[r2SCAN meta-GGA] CoGe2 (Cmce, #64), (100)-plane biaxial strain: +3%: DOS near EF (about ±0.4 eV) = 0.448 states/eV per atom, strain energy = 19.99 meV atom⁻¹, half-trace of the in-plane stress tensor (compression negative) = 7.287 GPa
[r2SCAN meta-GGA] WCr10 (C2/m, #12): DOS near EF (about ±0.4 eV) = 0.661 states/eV per atom